First-principles data

| formula | method | remark | result |
|---|---|---|---|
| MgAl2C2(0001) on a ZnCr2O4(111) substrate | r²SCAN+rVV10 with HSE06 band edges | - | VBO (MgAl2C2 − ZnCr2O4) 1.48 eV; CBO (MgAl2C2 − ZnCr2O4) -0.247 eV |
| Cu(100)/RuS2(100) | r²SCAN+rVV10 | - | smallest cross-interface atomic separation 2.27 angstrom; interface dipole 0.0538 eV |
| Sn(101)/PtSi(011) | r²SCAN+rVV10 | - | work per unit area to separate the interface into two free surfaces 1.53 J m-2; smallest cross-interface atomic separation 2.66 angstrom; work function of Sn minus that of PtSi -0.946 eV |
| Ag(111)/ScPO4(100) | r²SCAN+rVV10 | - | separation between the metal and substrate slabs 2.38 angstrom |
| Al(111)/SrPd5(0001) | r²SCAN+rVV10 | - | work per unit area to separate the interface into two free surfaces 4.24 J m-2; smallest cross-interface atomic separation 2.48 angstrom; work function of Al minus that of SrPd5 -0.983 eV |
| P-43m Cu3NbS4(100) on R-3c Ba3W2O9(11-23), fit 2 | r²SCAN+rVV10 with HSE06 band edges | - | VBO (Cu3NbS4 − Ba3W2O9) 2.48 eV; CBO (Cu3NbS4 − Ba3W2O9) 0.134 eV |
| Ca(001)/MoC(10−11) | r²SCAN+rVV10 | - | reversible work per unit area to separate the interface into two free surfaces 2.32 J m-2; interfacial work of adhesion (bounded above by 2γ of the metal) 1.10 J m-2; wetting angle 0 deg; separation between the metal and substrate slabs 2.22 angstrom |
| Sn(100) on TiO2(101) (rutile structure) | r²SCAN+rVV10 | this method failed a lab check: a work of adhesion's change between two substrates | reversible work per unit area to separate the interface into two free surfaces 0.490 J m-2; interfacial work of adhesion (bounded above by 2γ of the metal) 0.494 J m-2; wetting angle 99.7 deg |
| interface of Al0.4375Ga0.5625As0.75Sb0.25 with In0.1875Al0.8125As (substrate: InP(001)) | HSE06 + SOC | - | CBO (In0.1875Al0.8125As − Al0.4375Ga0.5625As0.75Sb0.25) 0.0209 eV; VBO (Al0.4375Ga0.5625As0.75Sb0.25 − In0.1875Al0.8125As) 0.472 eV; calculated band gap Eg of Al0.4375Ga0.5625As0.75Sb0.25 1.26 eV; calculated band gap Eg of In0.1875Al0.8125As 1.75 eV |
| CaP(10-10)/CuGaSe2(110) | r²SCAN+rVV10 | - | work per unit area to separate the interface into two free surfaces 1.28 J m-2; smallest cross-interface atomic separation 2.23 angstrom; interface dipole -1.98 eV |
| GeSe(100) contacted by Au(111) | r²SCAN+rVV10 with HSE06 band edges | this method failed a lab check: a barrier's change between two metals on one substrate | n-type SBH 0.814 eV; p-type SBH 0.517 eV |
| Au(100)/AuBr(001) | r²SCAN+rVV10 | this method failed a lab check: work of separation | work per unit area to separate the interface into two free surfaces 0.465 J m-2 |